AlGaInP3 (space group No. 156)
functional: MACE-MPA-0 (machine-learned potential)
shear modulus (Hill average): 38.11 GPa
Young's modulus (Hill average): 98.78 GPa
elastic constant C11: 136.8 GPa
elastic constant C12: 52.79 GPa
elastic constant C13: 47.22 GPa
elastic constant C33: 158.7 GPa

MoW2O9 (space group No. 65)
functional: DFT (PBE)
shear modulus (Hill average): 109.3 GPa
Young's modulus (Hill average): 270.6 GPa

ordered CuGa0.5In0.5O2 (space group No. 164)
functional: MACE-MPA-0 (machine-learned potential)
shear modulus (Hill average): 43.82 GPa
Young's modulus (Hill average): 118.1 GPa
elastic constant C11: 176.9 GPa
elastic constant C12: 83.62 GPa
elastic constant C13: 87.24 GPa
elastic constant C33: 336.9 GPa

AgFe3 (space group No. 221)
functional: PET-OMat-S (machine-learned potential)
shear modulus (Hill average): 29.34 GPa
Young's modulus (Hill average): 81.73 GPa
elastic constant C11: 136.0 GPa
elastic constant C12: 122.4 GPa
elastic constant C44: 68.62 GPa
Poisson's ratio (Hill average): 0.393